DFT results

With HSE06 with spin–orbit coupling, we obtain for electron carriers in Zn(NH3)CO3 (space group Pna2_1) a thermoelectric power (TEP) at 900 K with doping of 1e+18 per cubic centimetre of -576 μV/K, a thermoelectric power (TEP) at 900 K with doping of 1e+19 per cubic centimetre of -378 μV/K and a thermoelectric power (TEP) at 900 K with doping of 1e+20 per cubic centimetre of -190 μV/K.

Calculations on p-type conduction in Na2Pt(OH)6 (space group P-3) with r2SCAN with spin–orbit coupling (remark: The holes are so heavy that they may hop rather than move in bands, which the calculation assumes) yield a thermoelectric power (TEP) at 900 K with doping of 1e+18 per cubic centimetre of 837 μV/K, a thermoelectric power (TEP) at 900 K with doping of 1e+19 per cubic centimetre of 639 μV/K, a thermoelectric power (TEP) at 900 K with doping of 1e+20 per cubic centimetre of 440 μV/K and a thermoelectric power (TEP) at 900 K with doping of 1e+21 per cubic centimetre of 238 μV/K.

Calculations on p-type conduction in MgCdSeS (space group P3m1) with HSE06 with spin–orbit coupling yield a thermoelectric power (TEP) at 900 K with doping of 1e+18 per cubic centimetre of 647 μV/K, a thermoelectric power (TEP) at 900 K with doping of 1e+19 per cubic centimetre of 449 μV/K, a thermoelectric power (TEP) at 900 K with doping of 1e+20 per cubic centimetre of 259 μV/K and a thermoelectric power (TEP) at 900 K with doping of 1e+21 per cubic centimetre of 116 μV/K.

With r2SCAN with spin–orbit coupling, we obtain for p-type conduction in Ba2AlTaO6 (space group Fm-3m) a thermoelectric power (TEP) at 900 K with doping of 1e+18 per cubic centimetre of 858 μV/K, a thermoelectric power (TEP) at 900 K with doping of 1e+19 per cubic centimetre of 660 μV/K, a thermoelectric power (TEP) at 900 K with doping of 1e+20 per cubic centimetre of 461 μV/K and a thermoelectric power (TEP) at 900 K with doping of 1e+21 per cubic centimetre of 264 μV/K.

With r2SCAN with spin–orbit coupling, we obtain for p-type conduction in Nowotny–Juza LiMgAs a thermoelectric power (TEP) at 900 K with doping of 1e+18 per cubic centimetre of 713 μV/K, a thermoelectric power (TEP) at 900 K with doping of 1e+19 per cubic centimetre of 516 μV/K, a thermoelectric power (TEP) at 900 K with doping of 1e+20 per cubic centimetre of 322 μV/K and a thermoelectric power (TEP) at 900 K with doping of 1e+21 per cubic centimetre of 155 μV/K.

Calculations on electron carriers in Bi4V2O11 (space group Cm) with r2SCAN with spin–orbit coupling yield a thermoelectric power (TEP) at 900 K with doping of 1e+18 per cubic centimetre of -720 μV/K, a thermoelectric power (TEP) at 900 K with doping of 1e+19 per cubic centimetre of -522 μV/K, a thermoelectric power (TEP) at 900 K with doping of 1e+20 per cubic centimetre of -329 μV/K and a thermoelectric power (TEP) at 900 K with doping of 1e+21 per cubic centimetre of -164 μV/K.

Calculations on electron carriers in La2Si3O9 (space group P6_3/m) with r2SCAN with spin–orbit coupling yield a thermoelectric power (TEP) at 900 K with doping of 1e+18 per cubic centimetre of -763 μV/K, a thermoelectric power (TEP) at 900 K with doping of 1e+19 per cubic centimetre of -564 μV/K, a thermoelectric power (TEP) at 900 K with doping of 1e+20 per cubic centimetre of -366 μV/K and a thermoelectric power (TEP) at 900 K with doping of 1e+21 per cubic centimetre of -165 μV/K.

With r2SCAN with spin–orbit coupling, we obtain for p-type conduction in InTiSbO6 (space group P-31c) (remark: The holes are so heavy that they may hop rather than move in bands, which the calculation assumes) a thermoelectric power (TEP) at 900 K with doping of 1e+18 per cubic centimetre of 898 μV/K, a thermoelectric power (TEP) at 900 K with doping of 1e+19 per cubic centimetre of 700 μV/K, a thermoelectric power (TEP) at 900 K with doping of 1e+20 per cubic centimetre of 501 μV/K and a thermoelectric power (TEP) at 900 K with doping of 1e+21 per cubic centimetre of 302 μV/K.

Calculations on electrons in Ag2HgSI2 (space group Cmc21) with r2SCAN with spin–orbit coupling yield a thermoelectric power (TEP) at 900 K with doping of 1e+18 per cubic centimetre of -474 μV/K, a thermoelectric power (TEP) at 900 K with doping of 1e+19 per cubic centimetre of -280 μV/K and a thermoelectric power (TEP) at 900 K with doping of 1e+20 per cubic centimetre of -113 μV/K.

With r2SCAN with spin–orbit coupling, we obtain for electrons in Sc2TeO6 (space group P321) a thermoelectric power (TEP) at 900 K with doping of 1e+18 per cubic centimetre of -642 μV/K, a thermoelectric power (TEP) at 900 K with doping of 1e+19 per cubic centimetre of -444 μV/K, a thermoelectric power (TEP) at 900 K with doping of 1e+20 per cubic centimetre of -252 μV/K and a thermoelectric power (TEP) at 900 K with doping of 1e+21 per cubic centimetre of -98 μV/K.

Calculations on electron carriers in zincblende CdSe (space group F-43m) with r2SCAN with spin–orbit coupling yield a thermoelectric power (TEP) at 900 K with doping of 1e+18 per cubic centimetre of -350 μV/K and a thermoelectric power (TEP) at 900 K with doping of 1e+19 per cubic centimetre of -171 μV/K.

With HSE06 with spin–orbit coupling, we obtain for electron carriers in C2H3CuN4S (space group P2_1/c) (remark: The electrons are so heavy that they may hop rather than move in bands, which the calculation assumes) a thermoelectric power (TEP) at 900 K with doping of 1e+18 per cubic centimetre of -818 μV/K, a thermoelectric power (TEP) at 900 K with doping of 1e+19 per cubic centimetre of -620 μV/K, a thermoelectric power (TEP) at 900 K with doping of 1e+20 per cubic centimetre of -421 μV/K and a thermoelectric power (TEP) at 900 K with doping of 1e+21 per cubic centimetre of -220 μV/K.